{"formula": "interstitial Li in a-SiCN:H with 21 at.% H", "case": "EF at midgap", "xc": "r²SCAN+rVV10 on r²SCAN geometries", "remark": "not checked against measurements; the glass is a bond-switching model; no lower charge was tried; the guest binds to a flaw of the glass in some cells; charge or spin leaves the guest in some cells", "most stable charge state [e]": 0.00}
{"formula": "Si", "sg": "Fd-3m", "case": "interstitial C at the 30° Shockley partial, Burgers vector 1/6⟨112⟩, line along ⟨110⟩, glide plane (111), core structure: glide set, with its core atoms paired along the line, one defect per 15.4 Å of line", "xc": "HSE06 on r²SCAN geometries", "remark": "not checked against measurements", "most stable charge state (at the core, Fermi level at mid-gap) [e]": 0.00, "most stable charge state (in the bulk, Fermi level at mid-gap) [e]": 0.00, "transition level above the bulk valence band (+1/0, in the bulk) [eV]": 0.32, "transition level above the bulk valence band (0/-1, in the bulk) [eV]": 1.02}